Q: What does MACE-MPA-0 (machine-learned potential) give for ordered Mo$_{0.5}$W$_{0.5}$GeSi [Aem2] (superlattice, 2/2 stacking)?
A: The shear modulus (Hill average) is 146.9 GPa and the Young's modulus (Hill average) is 354.4 GPa.

Q: What does r2SCAN meta-GGA give for trigonal WVS2Te2 [P3m1]?
A: The magnetic moment is 0.15 μB per atom.

Task: estimate the PBE+D3 result for Al$_3$Ga$_3$As$_2$Sb$_4$ [Pc] (superlattice, 2/2 stacking).
Answer: volume 27.7 Å³ per atom

Q: What does DFT (PBE) give for Al$_2$B$_2$N$_2$AsP [P3m1] (superlattice, 1/1 stacking)?
A: The volume is 12.1 Å³ per atom.